Computed values

We ran harmonic transition-state theory on optB88-vdW//rev-vdW-DF2 on the reaction CH2CNHC* → CH2CNC* + H* on Co/Si-terminated CoSi(100) (remark: the same calculation in rev-vdW-DF2 missed its lab check on barriers) and found that its log₁₀ of the forward rate constant k_f (s⁻¹) at 200 °C is -0.3, its log₁₀ of the forward rate constant k_f (s⁻¹) at 300 °C is 2.0, its log₁₀ of the forward rate constant k_f (s⁻¹) at 400 °C is 3.6 and its log10 of the reverse rate constant in s⁻¹ at 300 °C, per site at unit coverages is -1.9.

We ran harmonic transition-state theory on optB88-vdW//rev-vdW-DF2 on the reaction SiClF* → SiF* + Cl* on Si-terminated Mo3Si(110) (remark: the same calculation in rev-vdW-DF2 missed its lab check on barriers) and found that its log₁₀ of the forward rate constant k_f (s⁻¹) at 200 °C is 7.9, its log₁₀ of the forward rate constant k_f (s⁻¹) at 300 °C is 8.8, its log₁₀ of the forward rate constant k_f (s⁻¹) at 400 °C is 9.4 and its log10 of the reverse rate constant in s⁻¹ at 300 °C, per site at unit coverages is 9.7.

When the reaction SiCl₂I₂* → SiClI₂* + Cl* on Ru/Si-terminated CsCl-type RuSi(110) is calculated with harmonic transition-state theory on RPBE//rev-vdW-DF2 (remark: the path may rise further; it probably has a faster way to split; only an estimate, as no saddle converged; further bonds break past the saddle; the reactant is unbound in this method, so this means little), the log₁₀ of the forward rate constant k_f (s⁻¹) at 200 °C is 10.6, the log₁₀ of the forward rate constant k_f (s⁻¹) at 300 °C is 10.9 and the log₁₀ of the forward rate constant k_f (s⁻¹) at 400 °C is 11.0.

When the SiFN(CH₃)₂* → SiN(CH₃)₂* + F* step on the Ni-terminated δ-Ni₂Si(100) slab (axes b < a < c) is calculated with harmonic transition-state theory on r2SCAN+rVV10//rev-vdW-DF2 (remark: the same calculation in rev-vdW-DF2 missed its lab check on barriers), the log₁₀ of the forward rate constant k_f (s⁻¹) at 200 °C is -1.5, the log₁₀ of the forward rate constant k_f (s⁻¹) at 300 °C is 1.0, the log₁₀ of the forward rate constant k_f (s⁻¹) at 400 °C is 2.8 and the log10 of the reverse rate constant in s⁻¹ at 300 °C, per site at unit coverages is 8.2.

We ran harmonic transition-state theory on r2SCAN+rVV10//rev-vdW-DF2 on the dissociation of adsorbed CH₃CO into adsorbed CH₃C and O on Rh(211) (remark: the same calculation in rev-vdW-DF2 missed its lab check on barriers; the slab's lower magnetic state isn't used) and found that its log₁₀ of the forward rate constant k_f (s⁻¹) at 200 °C is 3.7, its log₁₀ of the forward rate constant k_f (s⁻¹) at 300 °C is 5.0, its log₁₀ of the forward rate constant k_f (s⁻¹) at 400 °C is 6.0 and its log10 of the reverse rate constant in s⁻¹ at 300 °C, per site at unit coverages is 3.3.

We ran harmonic transition-state theory on optB88-vdW//rev-vdW-DF2 on the reaction SiI3CH2CHCH2* → CH2CHCH2* + SiI3* on Ni/Si-terminated NiSi(111) (remark: the same calculation in rev-vdW-DF2 missed its lab check on barriers) and found that its log₁₀ of the forward rate constant k_f (s⁻¹) at 200 °C is 1.1, its log₁₀ of the forward rate constant k_f (s⁻¹) at 300 °C is 3.4, its log₁₀ of the forward rate constant k_f (s⁻¹) at 400 °C is 5.1, its log10 of the reverse rate constant in s⁻¹ at 300 °C, per site at unit coverages is -8.6 and its log10 of the reaction probability per gas-surface collision at 300 °C is -0.1.

When the reaction TaBr5* + Al* → TaBr4* + AlBr* on Al-terminated Al3Ta(110) is calculated with harmonic transition-state theory on optB88-vdW//rev-vdW-DF2 (remark: the same calculation in rev-vdW-DF2 missed its lab check on barriers; the saddle has no imaginary mode on a rigid slab; a lower path, on which other bonds change too, may exist; further bonds break past the saddle), the log10 of the forward reaction rate per site in s⁻¹ at unit coverages and 200 °C is 5.8, the log10 of the forward reaction rate per site in s⁻¹ at unit coverages and 300 °C is 7.0 and the log10 of the forward reaction rate per site in s⁻¹ at unit coverages and 400 °C is 7.7.

We ran harmonic transition-state theory on RPBE//rev-vdW-DF2 on the dissociation of adsorbed CH₃CCH into adsorbed CH₃CC and H on Cu(111) and found that its log₁₀ of the forward rate constant k_f (s⁻¹) at 200 °C is 1.6, its log₁₀ of the forward rate constant k_f (s⁻¹) at 300 °C is 3.9, its log₁₀ of the forward rate constant k_f (s⁻¹) at 400 °C is 5.6, its log10 of the reverse rate constant in s⁻¹ at 300 °C, per site at unit coverages is 5.3 and its log10 of the reaction probability per gas-surface collision at 300 °C is -9.2.

We ran harmonic transition-state theory on r2SCAN+rVV10//rev-vdW-DF2 on the reaction CO* → C* + O* on Sc/Si-terminated ScSi(010) (axes c < a < b) (remark: the same calculation in rev-vdW-DF2 missed its lab check on barriers; the program warned about an electronic state) and found that its log₁₀ of the forward rate constant k_f (s⁻¹) at 200 °C is 6.0, its log₁₀ of the forward rate constant k_f (s⁻¹) at 300 °C is 7.1, its log₁₀ of the forward rate constant k_f (s⁻¹) at 400 °C is 7.9, its log10 of the reverse rate constant in s⁻¹ at 300 °C, per site at unit coverages is 3.7 and its log10 of the reaction probability per gas-surface collision at 300 °C is 0.0.

When the fragmentation of surface-bound Ti(cyclo[CCHCHCHCHCH]) into Ti and cyclo[CCHCHCHCHCH] adsorbates on the (100) face of TiN (N/Ti-terminated) is calculated with harmonic transition-state theory on optB88-vdW//rev-vdW-DF2 (remark: the same calculation in rev-vdW-DF2 missed its lab check on barriers; no saddle was found on the path), the log₁₀ of the forward rate constant k_f (s⁻¹) at 200 °C is -4.3, the log₁₀ of the forward rate constant k_f (s⁻¹) at 300 °C is -1.1 and the log₁₀ of the forward rate constant k_f (s⁻¹) at 400 °C is 1.2.

When the reaction CH₂C* + O* → CHC* + OH* on the Ru(101̄1) surface is calculated with harmonic transition-state theory on rev-vdW-DF2 (remark: this method missed its lab check on barriers), the log10 of the forward reaction rate per site in s⁻¹ at unit coverages and 200 °C is 0.7, the log10 of the forward reaction rate per site in s⁻¹ at unit coverages and 300 °C is 2.9, the log10 of the forward reaction rate per site in s⁻¹ at unit coverages and 400 °C is 4.4 and the log10 of the reverse rate constant in s⁻¹ at 300 °C, per site at unit coverages is 4.9.

We ran harmonic transition-state theory on RPBE//rev-vdW-DF2 on CH₂CCH₂(ads) → CH₂CCH(ads) + H(ads) on IrAl(110) with mixed Al/Ir termination and found that its log₁₀ of the forward rate constant k_f (s⁻¹) at 200 °C is 8.4, its log₁₀ of the forward rate constant k_f (s⁻¹) at 300 °C is 9.2, its log₁₀ of the forward rate constant k_f (s⁻¹) at 400 °C is 9.8, its log10 of the reverse rate constant in s⁻¹ at 300 °C, per site at unit coverages is 1.5 and its log10 of the reaction probability per gas-surface collision at 300 °C is -2.0.

We ran harmonic transition-state theory on rev-vdW-DF2 on the reaction cyclo[CH2CH2CH2CHCH]* → cyclo[CH2CH2CHCHCH]* + H* on Mo/Si-terminated tetragonal MoSi2(110) (remark: this method missed its lab check on barriers) and found that its log₁₀ of the forward rate constant k_f (s⁻¹) at 200 °C is 8.0, its log₁₀ of the forward rate constant k_f (s⁻¹) at 300 °C is 8.9, its log₁₀ of the forward rate constant k_f (s⁻¹) at 400 °C is 9.5, its log10 of the reverse rate constant in s⁻¹ at 300 °C, per site at unit coverages is 8.5 and its log10 of the reaction probability per gas-surface collision at 300 °C is -0.1.

We ran harmonic transition-state theory on r2SCAN+rVV10//rev-vdW-DF2 on O₂* → 2 O* on EtCp-precovered Ir(111) (1.2 EtCp/nm²) (1.61 nm² cell) (remark: the same calculation in rev-vdW-DF2 missed its lab check on clean surfaces' barriers) and found that its log₁₀ of the forward rate constant k_f (s⁻¹) at 200 °C is 9.2, its log₁₀ of the forward rate constant k_f (s⁻¹) at 300 °C is 9.9, its log₁₀ of the forward rate constant k_f (s⁻¹) at 400 °C is 10.4 and its log10 of the reverse rate constant in s⁻¹ at 300 °C, per site at unit coverages is -10.5.

When C₂H₅(ads) → C₂H₄(ads) + H(ads) on Al₃Sc(111) with mixed Al/Sc termination is calculated with harmonic transition-state theory on rev-vdW-DF2 (remark: this method missed its lab check on barriers), the log₁₀ of the forward rate constant k_f (s⁻¹) at 200 °C is 6.4, the log₁₀ of the forward rate constant k_f (s⁻¹) at 300 °C is 7.7, the log₁₀ of the forward rate constant k_f (s⁻¹) at 400 °C is 8.7 and the log10 of the reverse rate constant in s⁻¹ at 300 °C, per site at unit coverages is 6.8.

We ran harmonic transition-state theory on rev-vdW-DF2 on Al(CH₃)₃* + TiI₄* → Al(CH₃)₃I* + TiI₃* on Al₃Ti(110) (Al termination) (remark: this method missed its lab check on barriers; close to its periodic image, so may depend on the cell's size; the path may rise further; a much lower path may exist; only an estimate, as no saddle converged) and found that its log10 of the forward reaction rate per site in s⁻¹ at unit coverages and 200 °C is -7.2, its log10 of the forward reaction rate per site in s⁻¹ at unit coverages and 300 °C is -3.7, its log10 of the forward reaction rate per site in s⁻¹ at unit coverages and 400 °C is -1.3 and its log10 of the reverse rate constant in s⁻¹ at 300 °C, per site at unit coverages is -2.8.